Calculated properties

compound & space group & theory & net magnetization [μB per atom] \\
\hline
MgZn2N2 & P-3m1 & r2SCANh & 0.00 \\
Os$_{4}$RuFe$_{3}$ & Amm2 & r2SCAN meta-GGA & 0.00 \\
In$_{26}$WLiP$_{26}$ & F$\bar{4}$3m & r2SCAN meta-GGA & 0.00 \\
Zr$_{12}$Pd$_{8}$N$_{9}$ & R$\bar{3}$ & r2SCAN meta-GGA & 0.00 \\
mercuric chromate & I4$_{1}$/amd & r2SCAN+U & 0.00 \\
MgBa$_{2}$H$_{6}$ & Fm$\bar{3}$m & r2SCAN+rVV10 & 0.00 \\
MoV & Pm$\bar{3}$m & DFT (PBEsol) & 0.00 \\
Al$_{2}$Ir$_{2}$Os$_{4}$ZrHf$_{2}$Si & P$\bar{3}$m1 & r2SCAN meta-GGA & 0.00 \\